bare Pt(111) surface, surface Pt atom (bonded to 9 Pt, and to N of the adsorbate; level with the adsorbate-free surface's top heavy atom; one of 3 alike) beside the adsorbed product of the step N2H4 → NHNH2* + H* (N2H4 dissociates at a bond to H), coverage 0.94 per nm² | r2SCAN+rVV10 (remark: the program warned about the relaxation's electronic state; the product may have lower forms) | shortest Pt–Pt bond length: 2.64 Å | longest Pt–Pt bond length: 3.06 Å | Pt(surface)-N(adsorbate) bond distance: 2.11 Å